| formula | system | theory | remark | result |
|---|---|---|---|---|
| L10 CdPt | monocrystalline with (101) top facet, current flow in the plane of that facet and normal to [010], zero surface specularity | r2SCAN + a Boltzmann size-effect model | not checked against measurements; its bulk resistivity comes from a calculation that missed its lab check | square-wire resistivity at 295 K and 5 nm linewidth 25.3 μΩ·cm; square-wire resistivity at 295 K and 10 nm linewidth 14.2 μΩ·cm; square-wire resistivity at 295 K and 20 nm linewidth 8.65 μΩ·cm |
| a 2-atom Ru cluster on bare InP(110) | lowest form found, including any reaction with the surface | HSE06+D3(BJ)//r2SCAN+rVV10 | the same calculation in r2SCAN+rVV10 missed its lab check; an atom lies within the surface; may include a change of the surface itself; it reacts with the surface, and a lower structure may well be missing | Eb/n relative to isolated adatoms (positive = attractive) 0.84 eV |
| gaseous titanium tetraiodide (TiI4) | Ti atom (bonded to 4 I), isolated molecule | HSE06 ΔSCF on r2SCAN+rVV10 geometries | its calibration, in a metal, may not carry over; less sure for a transition metal in a compound | titanium 2p3/2 ionisation energy referred to the vacuum level and calibrated against one measured line 463.08 eV |
| splitting of the Si–Si bond of the SiGe model cluster SiH(GeH₃)₂-SiH₃ in water with OH⁻ as the etching species | 3 extra explicit H2O, [etchant] = 1 M, associative pathway | ωB97M-V/C-PCM//B3LYP-D4 | this method missed its lab check; in ωB97M-V/SMD it lies below a neighboring minimum, so is no barrier from that side | TS3 free energy referenced to the free reactants (H transfer, 25 °C) 35.0 kJ mol⁻¹ |
| β-phase Si₃N₄(0001) with 6.0 nm⁻² NH₂ and 6.0 nm⁻² NH, with 2.0 nm⁻² NH₂ exchanged for Br | reaction NH2(surface) + HBr(g) → Br(surface) + NH3(g), 1.50 nm² surface cell | rev-vdW-DF2//r2SCAN+rVV10 | not checked against measurements | mean reaction energy between zero coverage and this coverage -0.41 eV; mean differential reaction energy over the coverage step from 0.7 per nm² to this coverage -0.42 eV |
| gaseous ZnMe(OCH2CF3)⁻ | doublet, anion of: methyl(2,2,2-trifluoroethoxo)zinc | ωB97X-D3(BJ) | - | zero-point energy 2.190 eV |
| CHC(C)CHCHC adsorbed on Si-terminated NiSi2(111) | - | rev-vdW-DF2 | the surface itself rearranges | d(C_ads–Si_surf), shortest 1.83 angstrom; d(C_ads–Ni_surf), shortest 1.97 angstrom; d_max(C-C) within the adsorbate 1.46 angstrom; max. C-H bond length (adsorbate) 1.10 angstrom |
| Cl₂ adsorbate on the (101) surface of α-cristobalite SiO₂ bearing 2.4 Me3SiO– and 2.4 OH groups per nm² | coverage 0.61 per nm², reacted: split into CH3Cl (with CH3 from the surface, unbound) and Cl (on Si), 1 Cl-Cl bond opened | r2SCAN+rVV10 | not checked against measurements; one of several forms of this termination; other products may be lower | reactive adsorption energy E_ads vs. gas-phase adsorbate (more negative = stronger binding) -2.67 eV |
| In-Ga-Zn oxide (amorphous, 2:3:1 metal atomic ratio) | O atom (bonded to 3 Ga at 1.80 to 1.94 Å), pristine, quenched model 2 | r²SCAN | such values missed their lab check; a learned potential made the glass | ¹⁷O quadrupolar coupling constant C_Q 5.15 MHz; asymmetry ηQ of the quadrupole coupling tensor 0.65 |
| gaseous PtO | - | PBE0-D3(BJ) | - | permanent electric dipole moment 2.71 D; E(HOMO) -7.30 eV; theoretical HOMO-LUMO gap 3.48 eV; zero-point vibration energy 5.4 kJ mol⁻¹; standard absolute entropy, 298 K 240 J/(mol K) |
| gas-phase dissociative ionization e⁻ + ZrCl2(OMe) → ZrCl2 + OCH3⁺ (rearranged) + 2 e⁻ | - | CCSD(T)//ωB97X-D3(BJ) | not checked against measurements | 0 K thermochemical limit for the reaction 12.55 eV |
| gas-phase reaction SiH3(NHEt) → SiH3 + NHEt | - | ωB97M(2)//PBE0-D3(BJ) | not checked against measurements | DH_298 (bond dissociation enthalpy) 405.5 kJ mol⁻¹ |